With rev-vdW-DF2, we obtain for star-C4 adsorbed on Al-terminated θ-CuAl2(001) (star-C4: three bare carbon atoms around a fourth) (remark: this method missed its lab check; the surface itself rearranges) a formation energy (against CH4(g) and H2(g)) of 8.43 eV.